Relaxed structures from a DFT study of Be on Ga's site next to a vacancy of Ga in GaAs (F-43m)

They can include metastable forms and reference structures, such as a clean host or a free molecule. Learned potentials proposed many of the starting structures, and made any amorphous part.

A periodic cell (As108BeGa106), relaxed in HSE06:
215
Lattice="0 0 -17.0037 17.0042 0 0 0 -17.0043 0" pbc="T T T"
Ga 14.296 -14.295 -16.984
Ga 2.828 -14.18 -16.971
Ga 2.842 -8.502 -16.997
Ga 8.52 -8.52 -17.002
Ga 0.049 -5.639 -16.992
Ga 8.502 -2.842 -16.997
Ga 14.181 -2.828 -16.971
Ga 5.639 -0.049 -16.992
Be 3.156 -3.156 -16.682
As 1.389 -15.693 -15.701
As 1.502 -4.188 -15.654
As 4.187 -1.502 -15.654
As 15.694 -1.389 -15.701
As 7.064 -15.606 -15.594
As 12.784 -15.63 -15.598
As 9.931 -12.774 -15.596
As 15.63 -12.784 -15.598
As 4.251 -12.745 -15.575
As 1.421 -9.924 -15.589
As 7.092 -9.926 -15.583
As 12.774 -9.931 -15.596
As 4.26 -7.089 -15.58
As 9.927 -7.091 -15.583
As 15.607 -7.064 -15.594
As 7.089 -4.259 -15.58
As 12.746 -4.25 -15.575
As 9.924 -1.421 -15.589
Ga 0.034 -14.239 -14.215
Ga 5.665 -14.179 -14.171
Ga 11.361 -14.187 -14.188
Ga 14.187 -11.361 -14.188
Ga 2.835 -11.333 -14.161
Ga 8.515 -11.348 -14.176
Ga 0.005 -8.498 -14.18
Ga 5.674 -8.505 -14.164
Ga 11.348 -8.514 -14.176
Ga 2.827 -5.657 -14.185
Ga 8.506 -5.673 -14.164
Ga 14.18 -5.665 -14.171
Ga 0.042 -2.822 -14.234
Ga 5.657 -2.827 -14.185
Ga 11.334 -2.835 -14.161
Ga 2.822 -0.041 -14.234
Ga 8.498 -0.005 -14.18
Ga 14.24 -0.033 -14.216
As 4.234 -15.61 -12.788
As 9.929 -15.596 -12.77
As 15.601 -15.601 -12.766
As 1.424 -12.78 -12.773
As 7.089 -12.761 -12.758
As 12.762 -12.762 -12.765
As 9.924 -9.924 -12.756
As 15.596 -9.929 -12.77
As 1.422 -7.08 -12.762
As 12.761 -7.089 -12.758
As 4.255 -4.255 -12.756
As 15.611 -4.234 -12.788
As 1.424 -1.424 -12.764
As 7.08 -1.421 -12.762
As 12.781 -1.424 -12.773
As 4.253 -9.916 -12.742
As 7.085 -7.085 -12.743
As 9.917 -4.253 -12.742
Ga 14.18 -14.18 -11.351
Ga 0.006 -5.656 -11.352
Ga 5.656 -0.005 -11.352
Ga 2.842 -14.187 -11.35
Ga 8.511 -14.179 -11.346
Ga 0.007 -11.343 -11.349
Ga 5.674 -11.341 -11.334
Ga 11.343 -11.342 -11.344
Ga 2.838 -8.486 -11.332
Ga 8.505 -8.505 -11.334
Ga 14.179 -8.511 -11.346
Ga 5.664 -5.663 -11.327
Ga 11.342 -5.673 -11.335
Ga 2.837 -2.837 -11.344
Ga 8.487 -2.837 -11.332
Ga 14.187 -2.842 -11.35
Ga 0.012 -0.011 -11.346
Ga 11.343 -0.007 -11.349
As 1.42 -15.591 -9.925
As 7.081 -15.593 -9.933
As 12.751 -15.588 -9.931
As 4.252 -12.761 -9.922
As 9.919 -12.754 -9.926
As 15.588 -12.751 -9.931
As 1.416 -9.904 -9.919
As 7.084 -9.917 -9.914
As 12.754 -9.919 -9.926
As 4.244 -7.07 -9.9
As 9.917 -7.083 -9.914
As 15.594 -7.081 -9.933
As 12.761 -4.252 -9.922
As 1.418 -4.248 -9.92
As 7.07 -4.243 -9.9
As 4.248 -1.418 -9.92
As 9.904 -1.415 -9.92
As 15.591 -1.42 -9.925
Ga 0.005 -14.166 -8.517
Ga 5.677 -14.176 -8.504
Ga 11.332 -14.173 -8.51
Ga 2.839 -11.323 -8.511
Ga 8.503 -11.336 -8.502
Ga 14.173 -11.332 -8.51
Ga 0.005 -8.471 -8.485
Ga 5.666 -8.495 -8.495
Ga 11.337 -8.503 -8.502
Ga 8.495 -5.665 -8.495
Ga 14.176 -5.677 -8.504
Ga 2.827 -5.647 -8.475
Ga 0.004 -2.831 -8.503
Ga 5.647 -2.826 -8.475
Ga 11.323 -2.839 -8.511
Ga 2.831 -0.004 -8.503
Ga 8.471 -0.004 -8.485
Ga 14.166 -0.004 -8.518
As 4.256 -15.596 -7.086
As 9.908 -15.588 -7.09
As 15.575 -15.575 -7.11
As 7.085 -12.752 -7.083
As 1.417 -12.74 -7.101
As 12.746 -12.746 -7.096
As 4.245 -9.905 -7.076
As 9.915 -9.915 -7.083
As 15.588 -9.908 -7.09
As 7.074 -7.073 -7.072
As 12.752 -7.085 -7.083
As 15.596 -4.256 -7.086
As 9.905 -4.245 -7.076
As 1.417 -1.417 -7.081
As 12.741 -1.416 -7.101
As 1.406 -7.036 -7.036
As 4.221 -4.221 -7.039
As 7.037 -1.406 -7.036
Ga 16.99 -16.991 -5.703
Ga 8.497 -14.174 -5.662
Ga 14.164 -14.163 -5.685
Ga 2.861 -14.144 -5.703
Ga 0.007 -11.323 -5.677
Ga 5.67 -11.327 -5.666
Ga 11.333 -11.333 -5.666
Ga 8.496 -8.496 -5.664
Ga 14.174 -8.496 -5.662
Ga 11.328 -5.67 -5.666
Ga 14.144 -2.861 -5.703
Ga 11.323 -0.007 -5.677
Ga 2.833 -8.476 -5.649
Ga 5.653 -5.653 -5.65
Ga 0.004 -5.592 -5.582
Ga 2.803 -2.803 -5.594
Ga 8.476 -2.833 -5.649
Ga 5.592 -0.004 -5.582
As 12.735 -15.574 -4.273
As 1.404 -15.549 -4.315
As 4.254 -12.748 -4.25
As 15.574 -12.735 -4.273
As 12.748 -4.254 -4.25
As 15.549 -1.404 -4.315
As 7.076 -15.591 -4.238
As 9.918 -12.753 -4.245
As 1.419 -9.913 -4.249
As 7.079 -9.909 -4.243
As 12.753 -9.918 -4.245
As 9.909 -7.079 -4.243
As 15.591 -7.076 -4.238
As 4.227 -7.043 -4.219
As 7.044 -4.227 -4.219
As 9.913 -1.419 -4.249
As 1.369 -4.115 -4.097
As 4.116 -1.369 -4.097
Ga 0.013 -14.146 -2.898
Ga 14.146 -0.013 -2.898
Ga 5.657 -14.176 -2.831
Ga 11.339 -14.172 -2.829
Ga 2.833 -11.334 -2.831
Ga 8.499 -11.335 -2.83
Ga 14.172 -11.339 -2.829
Ga 0.005 -8.499 -2.827
Ga 5.657 -8.485 -2.829
Ga 11.335 -8.498 -2.83
Ga 8.485 -5.656 -2.829
Ga 14.176 -5.657 -2.831
Ga 2.823 -5.609 -2.772
Ga 5.61 -2.823 -2.772
Ga 11.335 -2.833 -2.831
Ga 8.499 -0.005 -2.827
Ga 2.611 -16.896 -2.672
Ga 16.896 -2.61 -2.672
As 15.756 -15.757 -1.529
As 4.239 -15.584 -1.386
As 9.923 -15.593 -1.416
As 1.427 -12.77 -1.428
As 7.08 -12.76 -1.413
As 12.841 -12.841 -1.411
As 4.252 -9.918 -1.416
As 9.95 -9.949 -1.409
As 15.593 -9.922 -1.416
As 1.42 -7.087 -1.409
As 7.093 -7.093 -1.409
As 12.76 -7.08 -1.413
As 9.919 -4.252 -1.416
As 15.584 -4.239 -1.386
As 7.087 -1.42 -1.409
As 12.771 -1.427 -1.428
As 4.197 -4.197 -1.317
As 0.493 -0.495 -0.962
Ga 8.494 -14.189 0
Ga 11.39 -11.39 -0.006
Ga 0.019 -11.346 -0.017
Ga 5.667 -11.338 0.001
Ga 14.19 -8.493 0
Ga 5.669 -5.669 -0.002
Ga 11.338 -5.667 0.001
Ga 11.346 -0.019 -0.017

A periodic cell (As108BeGa106, charge -1, net moment 1 μB), relaxed in HSE06:
215
Lattice="0 0 -17.0037 17.0042 0 0 0 -17.0043 0" pbc="T T T"
Ga 14.369 -14.349 -16.983
Ga 8.488 -14.19 -17.001
Ga 5.661 -11.338 -16.992
Ga 2.836 -8.499 -16.997
Ga 8.495 -2.835 -17
Ga 5.608 -0.039 -16.996
Ga 2.769 -14.221 -16.88
Be 3.138 -3.116 -16.681
As 1.262 -15.702 -15.685
As 1.495 -4.177 -15.659
As 15.66 -1.412 -15.656
As 7.05 -15.602 -15.597
As 12.799 -15.633 -15.601
As 9.933 -12.774 -15.598
As 15.659 -12.803 -15.576
As 4.245 -12.742 -15.573
As 1.421 -9.925 -15.59
As 7.094 -9.921 -15.583
As 12.778 -9.932 -15.597
As 4.256 -7.082 -15.582
As 9.926 -7.084 -15.584
As 15.608 -7.055 -15.603
As 7.077 -4.244 -15.58
As 12.753 -4.243 -15.585
As 4.154 -1.464 -15.635
As 9.924 -1.415 -15.594
Ga 8.492 -17.001 -14.188
Ga 2.773 -16.944 -14.248
Ga 0.136 -14.204 -14.171
Ga 5.659 -14.167 -14.165
Ga 11.372 -14.185 -14.196
Ga 14.197 -11.373 -14.202
Ga 2.847 -11.322 -14.151
Ga 8.519 -11.343 -14.176
Ga 0.005 -8.495 -14.187
Ga 5.678 -8.494 -14.165
Ga 11.35 -8.512 -14.18
Ga 8.502 -5.66 -14.171
Ga 14.183 -5.658 -14.177
Ga 2.821 -5.647 -14.191
Ga 0.056 -2.813 -14.215
Ga 5.634 -2.8 -14.195
Ga 11.342 -2.825 -14.169
Ga 14.251 -0.015 -14.192
As 4.239 -15.598 -12.773
As 9.931 -15.591 -12.778
As 15.62 -15.567 -12.763
As 7.095 -12.753 -12.756
As 12.766 -12.759 -12.766
As 9.926 -9.918 -12.756
As 15.596 -9.928 -12.777
As 1.42 -7.076 -12.766
As 12.761 -7.084 -12.763
As 4.249 -4.245 -12.761
As 9.919 -4.244 -12.751
As 15.611 -4.232 -12.783
As 1.434 -1.397 -12.764
As 7.073 -1.411 -12.767
As 12.78 -1.416 -12.766
As 1.439 -12.722 -12.717
As 4.262 -9.9 -12.738
As 7.089 -7.073 -12.744
Ga 14.179 -8.513 -11.355
Ga 5.658 -16.994 -11.349
Ga 2.855 -14.168 -11.338
Ga 8.516 -14.173 -11.348
Ga 14.185 -14.177 -11.349
Ga 0.011 -11.31 -11.324
Ga 5.678 -11.334 -11.333
Ga 11.345 -11.341 -11.346
Ga 2.839 -8.477 -11.331
Ga 8.505 -8.499 -11.335
Ga 0.004 -5.657 -11.35
Ga 5.66 -5.653 -11.332
Ga 11.339 -5.67 -11.342
Ga 2.831 -2.823 -11.349
Ga 8.481 -2.829 -11.345
Ga 14.186 -2.839 -11.347
Ga 0.004 -0.003 -11.347
Ga 11.339 -0.001 -11.349
As 1.421 -15.582 -9.926
As 7.089 -15.586 -9.929
As 12.746 -15.58 -9.931
As 9.921 -12.75 -9.924
As 4.263 -12.747 -9.907
As 15.586 -12.739 -9.929
As 1.419 -9.88 -9.902
As 7.087 -9.911 -9.911
As 12.755 -9.917 -9.927
As 4.246 -7.063 -9.9
As 9.918 -7.079 -9.916
As 15.591 -7.089 -9.936
As 12.755 -4.253 -9.925
As 1.419 -4.244 -9.924
As 7.071 -4.237 -9.906
As 4.25 -1.412 -9.922
As 9.892 -1.409 -9.928
As 15.588 -1.415 -9.923
Ga 2.83 -17.002 -8.507
Ga 0.004 -14.159 -8.521
Ga 5.685 -14.17 -8.498
Ga 11.33 -14.17 -8.502
Ga 2.841 -11.313 -8.504
Ga 8.504 -11.335 -8.498
Ga 14.172 -11.33 -8.504
Ga 0.004 -8.466 -8.472
Ga 5.664 -8.491 -8.493
Ga 11.336 -8.503 -8.503
Ga 8.491 -5.663 -8.498
Ga 14.172 -5.685 -8.514
Ga 2.825 -5.644 -8.477
Ga 0 -2.832 -8.506
Ga 5.648 -2.82 -8.48
Ga 11.306 -2.838 -8.526
Ga 8.472 0.001 -8.482
Ga 14.158 0 -8.521
As 4.26 -15.592 -7.09
As 9.904 -15.584 -7.08
As 15.572 -15.571 -7.118
As 1.417 -12.735 -7.102
As 7.089 -12.748 -7.072
As 12.746 -12.745 -7.089
As 4.247 -9.9 -7.066
As 9.916 -9.915 -7.079
As 15.588 -9.913 -7.081
As 7.073 -7.072 -7.071
As 12.749 -7.089 -7.083
As 15.587 -4.267 -7.103
As 9.9 -4.246 -7.078
As 1.415 -1.415 -7.089
As 12.716 -1.415 -7.123
As 1.405 -7.034 -7.035
As 4.227 -4.221 -7.047
As 7.038 -1.402 -7.038
Ga 16.98 -16.994 -5.709
Ga 14.168 -14.165 -5.681
Ga 2.857 -14.146 -5.706
Ga 0.007 -11.332 -5.665
Ga 5.665 -11.33 -5.655
Ga 11.332 -11.335 -5.659
Ga 8.492 -8.499 -5.662
Ga 14.172 -8.502 -5.658
Ga 11.322 -5.674 -5.667
Ga 14.116 -2.868 -5.744
Ga 11.323 -0.006 -5.675
Ga 8.492 -14.174 -5.645
Ga 2.83 -8.474 -5.641
Ga 5.651 -5.651 -5.649
Ga 0 -5.596 -5.592
Ga 2.804 -2.807 -5.607
Ga 8.474 -2.831 -5.65
Ga 5.592 -0.002 -5.583
As 15.51 -1.433 -4.381
As 1.415 -15.559 -4.33
As 12.742 -15.581 -4.27
As 15.587 -12.756 -4.256
As 12.741 -4.259 -4.261
As 7.062 -15.586 -4.224
As 4.247 -12.752 -4.244
As 9.922 -12.756 -4.233
As 1.419 -9.916 -4.241
As 7.078 -9.91 -4.237
As 12.756 -9.927 -4.237
As 9.906 -7.085 -4.242
As 15.585 -7.078 -4.242
As 4.225 -7.038 -4.214
As 7.043 -4.226 -4.218
As 9.909 -1.416 -4.248
As 1.362 -4.127 -4.13
As 4.12 -1.373 -4.114
Ga 0.027 -14.186 -2.881
Ga 14.174 -0.027 -2.918
Ga 5.62 -14.194 -2.801
Ga 11.355 -14.176 -2.82
Ga 14.18 -11.353 -2.822
Ga 2.822 -11.349 -2.816
Ga 8.492 -11.344 -2.821
Ga 0.001 -8.497 -2.826
Ga 5.652 -8.485 -2.825
Ga 11.332 -8.507 -2.827
Ga 8.484 -5.658 -2.829
Ga 14.173 -5.657 -2.83
Ga 2.814 -5.597 -2.776
Ga 5.606 -2.818 -2.774
Ga 11.335 -2.834 -2.838
Ga 16.908 -2.585 -2.751
Ga 8.494 -0.002 -2.822
Ga 2.583 -16.947 -2.685
As 15.841 -15.874 -1.533
As 4.179 -15.59 -1.371
As 9.924 -15.592 -1.414
As 12.875 -12.869 -1.394
As 1.43 -12.792 -1.409
As 7.067 -12.765 -1.409
As 9.951 -9.96 -1.406
As 4.248 -9.92 -1.413
As 15.595 -9.924 -1.413
As 1.416 -7.08 -1.41
As 7.089 -7.089 -1.406
As 12.753 -7.083 -1.418
As 9.915 -4.249 -1.418
As 15.591 -4.227 -1.436
As 7.076 -1.412 -1.405
As 12.773 -1.424 -1.443
As 4.182 -4.179 -1.314
As 0.601 -0.739 -1.165
Ga 0.017 -11.359 -0.014
Ga 11.406 -11.404 -0.007
Ga 8.522 -8.519 0.002
Ga 14.188 -8.491 -0.003
Ga 5.66 -5.656 -0.005
Ga 11.338 -5.664 -0.003
Ga 0.035 -5.617 -0.008
Ga 14.192 -2.832 0
Ga 11.356 -0.02 -0.02

A periodic cell (As108BeGa106, net moment 2 μB), relaxed in HSE06:
215
Lattice="0 0 -17.0037 17.0042 0 0 0 -17.0043 0" pbc="T T T"
Ga 5.603 -0.074 -16.993
As 1.518 -4.161 -15.674
As 4.124 -1.576 -15.716
As 1.419 -15.615 -15.601
As 7.057 -15.619 -15.594
As 12.757 -15.59 -15.589
As 4.246 -12.758 -15.592
As 9.911 -12.761 -15.589
As 15.592 -12.757 -15.59
As 1.42 -9.914 -15.591
As 7.082 -9.917 -15.588
As 12.763 -9.911 -15.589
As 4.254 -7.073 -15.585
As 9.921 -7.081 -15.587
As 15.62 -7.041 -15.604
As 7.081 -4.252 -15.581
As 12.772 -4.242 -15.605
As 9.921 -1.419 -15.59
As 15.595 -1.422 -15.596
Ga 0.005 -14.189 -14.184
Ga 5.658 -14.184 -14.18
Ga 11.337 -14.176 -14.177
Ga 2.832 -11.337 -14.176
Ga 8.497 -11.338 -14.176
Ga 14.176 -11.337 -14.176
Ga 0.005 -8.484 -14.186
Ga 5.664 -8.495 -14.174
Ga 11.338 -8.5 -14.174
Ga 8.5 -5.666 -14.172
Ga 14.178 -5.661 -14.183
Ga 2.82 -5.626 -14.209
Ga 0.044 -2.839 -14.217
Ga 5.616 -2.815 -14.223
Ga 11.346 -2.837 -14.182
Ga 2.845 -0.074 -14.236
Ga 8.493 -0.009 -14.178
Ga 14.178 -0.01 -14.18
As 4.245 -15.619 -12.782
As 9.917 -15.591 -12.756
As 15.589 -15.591 -12.756
As 1.417 -12.76 -12.762
As 7.08 -12.759 -12.758
As 12.755 -12.753 -12.755
As 4.25 -9.917 -12.757
As 9.919 -9.919 -12.755
As 15.594 -9.91 -12.76
As 1.421 -7.067 -12.768
As 7.086 -7.084 -12.752
As 12.759 -7.08 -12.757
As 4.257 -4.251 -12.758
As 9.924 -4.249 -12.758
As 15.607 -4.247 -12.773
As 1.419 -1.417 -12.755
As 7.069 -1.423 -12.77
As 12.757 -1.418 -12.757
Ga 2.826 -14.191 -11.354
Ga 8.498 -14.175 -11.341
Ga 14.171 -14.174 -11.339
Ga 0.002 -11.337 -11.341
Ga 5.662 -11.338 -11.341
Ga 11.336 -11.337 -11.34
Ga 2.835 -8.49 -11.347
Ga 8.501 -8.501 -11.338
Ga 14.174 -8.498 -11.339
Ga 0.005 -5.662 -11.342
Ga 5.666 -5.665 -11.339
Ga 11.34 -5.664 -11.337
Ga 2.835 -2.84 -11.345
Ga 8.493 -2.838 -11.346
Ga 14.185 -2.83 -11.346
Ga -0.001 -0.004 -11.338
Ga 5.661 -0.01 -11.345
Ga 11.336 -0.005 -11.338
As 1.418 -15.591 -9.916
As 7.083 -15.591 -9.922
As 12.756 -15.59 -9.918
As 4.249 -12.761 -9.927
As 9.919 -12.753 -9.92
As 15.591 -12.756 -9.916
As 1.418 -9.909 -9.924
As 7.083 -9.919 -9.919
As 12.756 -9.917 -9.92
As 4.251 -7.081 -9.918
As 9.92 -7.082 -9.918
As 15.591 -7.079 -9.918
As 1.419 -4.248 -9.916
As 7.081 -4.249 -9.914
As 12.762 -4.249 -9.921
As 4.248 -1.419 -9.917
As 9.919 -1.421 -9.919
As 15.591 -1.417 -9.915
Ga 5.662 -14.176 -8.502
Ga 11.336 -14.173 -8.503
Ga 17.002 -14.181 -8.492
Ga 2.829 -11.334 -8.506
Ga 8.498 -11.337 -8.503
Ga 14.171 -11.336 -8.502
Ga 0.004 -8.492 -8.496
Ga 5.664 -8.5 -8.5
Ga 11.337 -8.498 -8.501
Ga 2.834 -5.665 -8.497
Ga 8.501 -5.664 -8.499
Ga 14.179 -5.658 -8.494
Ga 0.003 -2.835 -8.491
Ga 5.656 -2.838 -8.492
Ga 11.346 -2.83 -8.492
Ga 2.828 -0.01 -8.495
Ga 8.5 -0.005 -8.502
Ga 14.172 -0.002 -8.494
As 4.249 -15.59 -7.081
As 9.921 -15.59 -7.083
As 15.595 -15.604 -7.067
As 1.418 -12.751 -7.084
As 7.083 -12.753 -7.083
As 12.756 -12.754 -7.083
As 4.25 -9.911 -7.075
As 9.919 -9.917 -7.083
As 15.589 -9.914 -7.083
As 1.415 -7.068 -7.07
As 7.081 -7.08 -7.079
As 12.756 -7.08 -7.083
As 4.233 -4.242 -7.066
As 9.917 -4.249 -7.076
As 15.594 -4.247 -7.069
As 1.417 -1.418 -7.072
As 7.082 -1.418 -7.081
As 12.773 -1.424 -7.066
Ga 2.828 -14.175 -5.664
Ga 8.5 -14.174 -5.667
Ga 14.172 -14.178 -5.667
Ga 0 -11.333 -5.666
Ga 5.663 -11.337 -5.662
Ga 11.336 -11.336 -5.667
Ga 2.828 -8.481 -5.653
Ga 8.499 -8.498 -5.665
Ga 14.175 -8.492 -5.663
Ga 5.655 -5.661 -5.661
Ga 11.345 -5.658 -5.66
Ga 8.492 -2.83 -5.653
Ga 5.658 -0.01 -5.66
Ga 11.345 -0.002 -5.667
Ga 0.027 -5.631 -5.63
Ga 2.79 -2.856 -5.623
Ga 14.218 -2.811 -5.621
Ga 16.983 -0.044 -5.625
As 1.414 -15.594 -4.253
As 7.082 -15.591 -4.25
As 12.772 -15.604 -4.244
As 4.249 -12.757 -4.246
As 9.922 -12.756 -4.247
As 15.589 -12.753 -4.249
As 1.419 -9.913 -4.246
As 7.079 -9.91 -4.245
As 12.755 -9.914 -4.249
As 9.92 -7.079 -4.248
As 15.591 -7.07 -4.247
As 4.234 -7.041 -4.218
As 1.323 -4.158 -4.16
As 7.065 -4.247 -4.231
As 12.769 -4.247 -4.245
As 4.242 -1.422 -4.243
As 9.924 -1.417 -4.248
As 15.694 -1.507 -4.145
Be 16.986 -2.884 -2.852
Ga 14.213 -0.043 -2.857
Ga 0 -14.181 -2.834
Ga 5.654 -14.189 -2.829
Ga 11.347 -14.181 -2.837
Ga 2.832 -11.336 -2.83
Ga 8.498 -11.337 -2.833
Ga 14.173 -11.333 -2.834
Ga -0.001 -8.488 -2.835
Ga 5.653 -8.484 -2.83
Ga 11.342 -8.492 -2.831
Ga 8.496 -5.662 -2.83
Ga 2.784 -5.581 -2.814
Ga 14.209 -5.631 -2.808
Ga 5.621 -2.84 -2.789
Ga 11.347 -2.835 -2.831
Ga 2.798 -0.04 -2.815
Ga 8.501 -0.004 -2.835
As 1.257 -1.476 -1.578
As 15.678 -4.159 -1.512
As 4.237 -15.615 -1.415
As 9.922 -15.591 -1.417
As 15.586 -15.594 -1.421
As 1.417 -12.757 -1.417
As 7.077 -12.76 -1.418
As 12.754 -12.751 -1.416
As 4.248 -9.913 -1.414
As 9.915 -9.909 -1.416
As 15.593 -9.913 -1.416
As 1.42 -7.068 -1.415
As 7.07 -7.067 -1.413
As 12.768 -7.068 -1.42
As 9.922 -4.248 -1.416
As 7.084 -1.417 -1.415
As 12.767 -1.418 -1.418
As 4.162 -4.157 -1.314
Ga 0.019 -5.582 -0.051
Ga 2.829 -14.187 -0.006
Ga 8.485 -14.191 -0.009
Ga 14.175 -14.175 -0.006
Ga 0.004 -11.336 -0.002
Ga 5.663 -11.337 -0.002
Ga 11.333 -11.334 -0.006
Ga 2.834 -8.485 -0.001
Ga 8.491 -8.49 0.001
Ga 14.186 -8.481 -0.006
Ga 11.342 -5.665 -0.001
Ga 5.629 -5.624 -0.015
Ga 14.215 -2.856 -0.044
Ga 8.494 -2.84 0
Ga 0.02 -0.04 -0.036
Ga 11.344 -0.01 -0.006
